Calculated properties

Co2Ni3P3 (Pbam) | r²SCAN | calculated VBM–CBM gap: 0.00 eV
Ba3Si4Se (Pnma) | r²SCAN | calculated VBM–CBM gap: 1.57 eV
Ba<sub>9</sub>Zr<sub>8</sub>TeO<sub>27</sub> (Cm, monoclinic) | HSE06 | calculated VBM–CBM gap: 2.59 eV
AgAl<sub>3</sub>As<sub>2</sub>S<sub>2</sub> (P-4m2, tetragonal) | HSE06 | calculated VBM–CBM gap: 2.28 eV
LiTlBaMg(PO<sub>4</sub>)<sub>2</sub>(SO<sub>4</sub>) (P-3, trigonal) | r2SCAN+rVV10 | calculated VBM–CBM gap: 2.44 eV
Al2VS4 (Pnma) | HSE06 | calculated VBM–CBM gap: 2.83 eV
SrCa<sub>3</sub>Se<sub>4</sub> (R-3m, rhombohedral) | r2SCAN+rVV10 | calculated VBM–CBM gap: 2.46 eV
In14Ge6SeS28 (P-1) | r²SCAN | calculated VBM–CBM gap: 1.01 eV
KAgZnSiO<sub>4</sub> (Pc, monoclinic) | HSE06 | calculated VBM–CBM gap: 3.27 eV
GdCu<sub>8</sub>Mg<sub>3</sub>Si<sub>4</sub>PTe<sub>3</sub>Se<sub>12</sub> (Pm, monoclinic) | HSE06 | calculated VBM–CBM gap: 1.71 eV
CsNaMoO<sub>4</sub> (F-43m, cubic) | DD-r2SCANH with spin-orbit coupling | calculated VBM–CBM gap: 8.45 eV
ScAl<sub>4</sub>P<sub>5</sub> (Cmc2<sub>1</sub>, orthorhombic) | HSE06 | calculated VBM–CBM gap: 2.42 eV